First-principles data

Compound, Symmetry, Case, Method, Remark, Result
monoclinic ZrO2, P21/c, "Ge migration by the interstitial mechanism, path: the lowest for long-range travel within one plane, charge +4", DFT (r2SCAN), a rival form or path lies close; not checked against measurements, "diffusion barrier at -1.5% volume change under isotropic (hydrostatic) strain 2.544 eV; diffusion barrier at +1.5% volume change under isotropic (hydrostatic) strain 2.655 eV; migration energy at -2% biaxial strain in the (001) plane 2.796 eV; migration energy at +2% biaxial strain in the (001) plane 2.384 eV; migration barrier Em, uniaxially stressed along [100] to -1% strain 2.493 eV; migration barrier Em, uniaxially stressed along [100] to +1% strain 2.714 eV"
monoclinic HfO2, -, "zirconium diffusing interstitially, path: the lowest for long-range travel along one line, charge +2", DFT (r2SCAN), a rival form or path lies close; not checked against measurements, "diffusion barrier at -1.5% volume change under isotropic (hydrostatic) strain 2.572 eV; diffusion barrier at +1.5% volume change under isotropic (hydrostatic) strain 2.178 eV; migration energy at -2% biaxial strain in the (001) plane 2.506 eV; migration energy at +2% biaxial strain in the (001) plane 2.199 eV; migration barrier Em, uniaxially stressed along [100] to -1% strain 2.399 eV; migration barrier Em, uniaxially stressed along [100] to +1% strain 2.348 eV"
Mo, -, "vacancy-assisted diffusion of substitutional titanium on molybdenum sites, path: the lowest for long-range travel", DFT-PBEsol, a rival form or path lies close; this method missed its lab check, diffusion barrier at -1.5% volume change under isotropic (hydrostatic) strain 1.389 eV; diffusion barrier at +1.5% volume change under isotropic (hydrostatic) strain 1.373 eV; lowest migration barrier over all orientations under -2% biaxial strain in the (110) plane 1.278 eV; lowest migration barrier over all orientations under +2% biaxial strain in the (110) plane 1.257 eV; minimum hopping barrier among orientations at ε = -1% under uniaxial stress σ ∥ [100] 1.373 eV; minimum hopping barrier among orientations at ε = +1% under uniaxial stress σ ∥ [100] 1.370 eV
α-Al2O3, R-3c, "H migration by the interstitial mechanism, path: the lowest for long-range travel, charge -1", DFT (r2SCAN), not checked against measurements, diffusion barrier at -1.5% volume change under isotropic (hydrostatic) strain 1.494 eV; diffusion barrier at +1.5% volume change under isotropic (hydrostatic) strain 1.387 eV; migration energy at -2% biaxial strain in the (001) plane 1.421 eV; migration energy at +2% biaxial strain in the (001) plane 1.474 eV; minimum hopping barrier among orientations at ε = -1% under uniaxial stress σ ∥ [100] 1.375 eV; minimum hopping barrier among orientations at ε = +1% under uniaxial stress σ ∥ [100] 1.325 eV
Ge, -, "sulfur diffusing interstitially, path: the lowest for long-range travel, charge 0", DFT (r2SCAN), this method missed its lab check, diffusion barrier at -1.5% volume change under isotropic (hydrostatic) strain 1.351 eV; diffusion barrier at +1.5% volume change under isotropic (hydrostatic) strain 1.282 eV; lowest migration barrier over all orientations under -2% biaxial strain in the (001) plane 1.206 eV; minimum hopping barrier among orientations at ε = -1% under uniaxial stress σ ∥ [110] 1.341 eV; minimum hopping barrier among orientations at ε = +1% under uniaxial stress σ ∥ [110] 1.319 eV
CuAu-I ordered InGaAs2, P-4m2, "La migration by the interstitial mechanism, an ordered alloy, path: the lowest for long-range travel within one plane, charge +3", DFT (r2SCAN), a rival form or path lies close; not checked against measurements, "diffusion barrier at -1.5% volume change under isotropic (hydrostatic) strain 0.766 eV; diffusion barrier at +1.5% volume change under isotropic (hydrostatic) strain 0.750 eV; migration energy at -2% biaxial strain in the (001) plane 0.729 eV; minimum hopping barrier among orientations at ε = -1%, uniaxial stress σ ∥ [100] (indices of the tetragonal cell) 0.736 eV; minimum hopping barrier among orientations at ε = +1%, uniaxial stress σ ∥ [100] (indices of the tetragonal cell) 0.742 eV"
4H-SiC, P63mc, "B migration by the interstitial mechanism, path: the lowest for long-range travel within one plane, charge +1", DFT (r2SCAN), not checked against measurements, diffusion barrier at -1.5% volume change under isotropic (hydrostatic) strain 1.169 eV; diffusion barrier at +1.5% volume change under isotropic (hydrostatic) strain 0.844 eV; migration energy at -2% biaxial strain in the (001) plane 1.248 eV; migration energy at +2% biaxial strain in the (001) plane 0.768 eV; minimum hopping barrier among orientations at ε = -1% under uniaxial stress σ ∥ [100] 1.022 eV; minimum hopping barrier among orientations at ε = +1% under uniaxial stress σ ∥ [100] 0.907 eV
MgO, -, "vacancy-assisted diffusion of substitutional fluorine on oxygen sites, path: the lowest for long-range travel, charge +1", DFT (r2SCAN), a rival form or path lies close; a doubtful electronic state; not checked against measurements, diffusion barrier at -1.5% volume change under isotropic (hydrostatic) strain 4.163 eV; diffusion barrier at +1.5% volume change under isotropic (hydrostatic) strain 3.841 eV; lowest migration barrier over all orientations under -2% biaxial strain in the (001) plane 4.260 eV; lowest migration barrier over all orientations under +2% biaxial strain in the (001) plane 3.673 eV; minimum hopping barrier among orientations at ε = -1% under uniaxial stress σ ∥ [110] 4.033 eV; minimum hopping barrier among orientations at ε = +1% under uniaxial stress σ ∥ [110] 3.881 eV